We ran GGA-PBEsol on Ga2AlAs3 (space group Imm2) (-1.6% biaxial strain in the (001) plane) and found that its longest Al–neighbour distance in the first coordination sphere is 2.447 Å and its strain perpendicular to the (001) plane is 1.514 %. We ran GGA-PBEsol on monoclinic InAlN$_2$ (space group Cm, monoclinic) (under biaxial strain of +0.8% in the (001) plane) and found that its longest Al–neighbour distance in the first coordination sphere is 2.000 Å and its strain perpendicular to the (001) plane is -0.678 %. When ScAlO3 (space group C2/m) (-1.5% biaxial strain in the (001) plane) is calculated with GGA-PBE, the longest Al–neighbour distance in the first coordination sphere is 2.125 Å and the strain perpendicular to the (001) plane is 1.073 %. When orthorhombic AlB$_2$N$_2$P (space group Imm2, orthorhombic) is calculated with GGA-PBEsol, the longest Al–neighbour distance in the first coordination sphere is 1.861 Å. We ran GGA-PBEsol on monoclinic Al$_4$P$_3$As (space group Pm, monoclinic) (under biaxial strain of -0.75% in the (100) plane) and found that its longest Al–neighbour distance in the first coordination sphere is 2.441 Å and its strain perpendicular to the (100) plane is 0.539 %. We ran GGA-PBE on orthorhombic LaCoAl$_2$ (space group Cmmm, orthorhombic) (under biaxial strain of +2% in the (001) plane) and found that its longest Al–neighbour distance in the first coordination sphere is 2.680 Å and its strain perpendicular to the (001) plane is -3.343 %. We ran GGA-PBEsol on monoclinic CoNiCuAl$_3$ (space group Pm, monoclinic) (under biaxial strain of -2.25% in the (010) plane) and found that its longest Al–neighbour distance in the first coordination sphere is 2.985 Å and its strain perpendicular to the (010) plane is 3.122 %. When AlInGa4P4As2 (space group Cm, No. 8) ((100)-plane biaxial strain: +1%) is calculated with GGA-PBEsol, the longest Al–neighbour distance in the first coordination sphere is 2.447 Å and the strain perpendicular to the (100) plane is -0.495 %. When Al4PAs3 (space group Pmm2) is calculated with r²SCAN, the longest Al–neighbour distance in the first coordination sphere is 2.463 Å. We ran GGA-PBE on β-Ca$_3$Al$_2$N$_4$ (ε_[001] = +1%, uniaxial) and found that its longest Al–neighbour distance in the first coordination sphere is 1.978 Å and its average lateral strain is -0.246 %. When orthorhombic Co$_2$NiAgAl$_4$ (space group Pmmm, orthorhombic) (ε_[100] = -1%, uniaxial) is calculated with GGA-PBEsol, the longest Al–neighbour distance in the first coordination sphere is 3.040 Å and the average lateral strain is 0.400 %. We ran r²SCAN on monoclinic In$_2$Ga$_3$AlP$_6$ (space group Cm, monoclinic) (at p = 9 GPa) and found that its longest Al–neighbour distance in the first coordination sphere is 2.542 Å and its relative volume variation is -9.798 %. When orthorhombic Ba$_3$AlAs$_3$ (space group Cmce, orthorhombic) is calculated with GGA-PBEsol, the longest Al–neighbour distance in the first coordination sphere is 2.512 Å. When monoclinic Ga$_5$AlN$_6$ (space group Cm, monoclinic) (under biaxial strain of +1.6% in the (001) plane) is calculated with GGA-PBEsol, the longest Al–neighbour distance in the first coordination sphere is 1.920 Å and the strain perpendicular to the (001) plane is -1.214 %. When orthorhombic Nb$_3$Al$_5$ (space group Pmmm, orthorhombic) (under biaxial strain of +1.5% in the (001) plane) is calculated with GGA-PBEsol, the longest Al–neighbour distance in the first coordination sphere is 3.006 Å and the strain perpendicular to the (001) plane is -1.554 %. When orthorhombic Ti$_2$TaNbAl$_{12}$ (space group Pmmm, orthorhombic) (ε_[100] = +2%, uniaxial) is calculated with r²SCAN, the longest Al–neighbour distance in the first coordination sphere is 2.905 Å and the average lateral strain is -0.468 %.